Computed values

rhombohedral antimony was studied in r2SCAN+rVV10, where its average linear thermal expansion coefficient at 100 K equals 11.0 10⁻⁶/K, its average linear thermal expansion coefficient at 200 K equals 11.8 10⁻⁶/K, its average linear thermal expansion coefficient at 300 K equals 12.0 10⁻⁶/K, its average linear thermal expansion coefficient at 400 K equals 12.0 10⁻⁶/K, its average linear thermal expansion coefficient at 500 K equals 11.9 10⁻⁶/K and its average linear thermal expansion coefficient at 700 K equals 11.9 10⁻⁶/K. Experiment gives it a linear thermal expansion coefficient of 11.3 10⁻⁶/K (298 K).

Within r2SCAN+rVV10, ordered Cd0.75Zn0.25Se [P-43m] is found to have an average linear thermal expansion coefficient at 100 K of 1.5 10⁻⁶/K, an average linear thermal expansion coefficient at 200 K of 4.1 10⁻⁶/K, an average linear thermal expansion coefficient at 300 K of 4.7 10⁻⁶/K, an average linear thermal expansion coefficient at 400 K of 4.9 10⁻⁶/K, an average linear thermal expansion coefficient at 500 K of 5.0 10⁻⁶/K and an average linear thermal expansion coefficient at 700 K of 5.1 10⁻⁶/K.

L12 Mn3Ge [Pm-3m] was studied in r2SCAN meta-GGA, where its average linear thermal expansion coefficient at 100 K equals 12.1 10⁻⁶/K, its average linear thermal expansion coefficient at 200 K equals 18.2 10⁻⁶/K, its average linear thermal expansion coefficient at 300 K equals 19.9 10⁻⁶/K, its average linear thermal expansion coefficient at 400 K equals 21.0 10⁻⁶/K, its average linear thermal expansion coefficient at 500 K equals 21.0 10⁻⁶/K and its average linear thermal expansion coefficient at 700 K equals 22.0 10⁻⁶/K.

Within r2SCAN+rVV10, germanium diselenide [Fdd2] is found to have an average linear thermal expansion coefficient at 100 K of 9.3 10⁻⁶/K, an average linear thermal expansion coefficient at 200 K of 11.1 10⁻⁶/K, an average linear thermal expansion coefficient at 300 K of 11.7 10⁻⁶/K, an average linear thermal expansion coefficient at 400 K of 11.9 10⁻⁶/K, an average linear thermal expansion coefficient at 500 K of 12.0 10⁻⁶/K and an average linear thermal expansion coefficient at 700 K of 12.1 10⁻⁶/K. Measurements on GeSe2 (amorphous) find a linear thermal expansion coefficient of 15.7 10⁻⁶/K.